At the r²SCAN+rVV10 level, SeS (P1) shows a ratio of bulk to shear moduli (K/G) of 1.96, a longitudinal speed of sound of 2.95 km s⁻¹, a shear sound velocity of 1.62 km s⁻¹, a mean sound velocity v<sub>m</sub> of 1.81 km s⁻¹, a Θ<sub>D</sub> of 183 K and a κ<sub>L</sub>,min of 0.40 W m⁻¹ K⁻¹.
At the DFT-r2SCAN level, PdAg4Sn (C2/m) (remark: metallic, and in good metals electrons carry most of the heat) shows a ratio of bulk to shear moduli (K/G) of 4.64, a longitudinal speed of sound of 3.65 km s⁻¹, a shear sound velocity of 1.49 km s⁻¹, a mean sound velocity v<sub>m</sub> of 1.69 km s⁻¹, a Θ<sub>D</sub> of 193 K and a κ<sub>L</sub>,min of 0.54 W m⁻¹ K⁻¹.
According to DFT-r2SCAN, NaCaBe<sub>2</sub>B<sub>2</sub>O<sub>6</sub>F (Cc) has a ratio of bulk to shear moduli (K/G) of 1.41, a longitudinal speed of sound of 7.53 km s⁻¹, a shear sound velocity of 4.55 km s⁻¹, a mean sound velocity v<sub>m</sub> of 5.03 km s⁻¹, a Θ<sub>D</sub> of 693 K and a κ<sub>L</sub>,min of 2.0 W m⁻¹ K⁻¹.
When SrCu2O3 (Cmmm) is measured, the Debye temperature is 400 K (calorimetric, approximate value, low-temperature specific heat). According to DFT-r2SCAN, the strontium copper oxide SrCu<sub>2</sub>O<sub>3</sub> (Cmmm) has a ratio of bulk to shear moduli (K/G) of 2.08, a longitudinal speed of sound of 5.68 km s⁻¹, a shear sound velocity of 3.08 km s⁻¹, a mean sound velocity v<sub>m</sub> of 3.43 km s⁻¹, a Θ<sub>D</sub> of 433 K and a κ<sub>L</sub>,min of 1.2 W m⁻¹ K⁻¹.